Calculated properties

According to transition-state theory on HSE06-D3(BJ)//r²SCAN+rVV10 (no better than guessing on published processes), the initial uptake of Mo(CO)6 with no inhibitor on H-Si(100) (2×1, singly terminated dimer atoms) relative to a-SiO2 at a surface OH coverage of 4.1 nm⁻² (partial pressure of the precursor: 10 Pa) (remark: r2SCAN+rVV10 missed its lab check on sticking probabilities; first steps on ideal surfaces, not a film's selectivity; one patch of a glass that a learned potential made; the slab has a lower form; this approach missed its lab check on selectivity) has a log10 of the ratio of the uptake rate on H-terminated Si to that on SiO2 at 150 °C of -5.7, a log10 of the ratio of the uptake rate on H-terminated Si to that on SiO2 at 250 °C of -4.4 and a log10 of the ratio of the uptake rate on H-terminated Si to that on SiO2 at 350 °C of -3.5.